Calculated properties

[rev-vdW-DF2] the reaction OH* → H* + O* on Al-terminated Al3Ti(110) (remark: not checked against measurements): reaction energy (each species adsorbed separately) = -0.72 eV
[rev-vdW-DF2//r2SCAN+rVV10] Co(0001) + 4.8 Br nm⁻² (terrace), etch step *CoBr + *Br → CoBr2(g) (the Co is an adatom, and takes Br from the terrace), A = 0.84 nm² per surface cell (remark: not checked against measurements; the open-shell product is less sure): reaction energy (to the separated products) = 3.07 eV, desorption energy of the gaseous product (from its lowest adsorbed form found) = 3.35 eV